According to rev-vdW-DF2, the band of the rock of CH3 bonded to Si (mixed with the antisymmetric Si-C stretch of CH3 bonded to Si; the 2nd highest in wavenumber of 3 such; 2 modes per cell) at the reacting site before the step O-SiMe3* + WF6 → O-WF5* + SiMe3F (earlier: SiMe3(NMe2) binds at O-H and loses NMe2 as HNMe2) on α-cristobalite SiO2(101) with 4.9 single silanols per nm² (1.6 nm² cell) (remark: not checked against measurements) has an out-of-plane IR intensity per cell of 0.4 km/mol.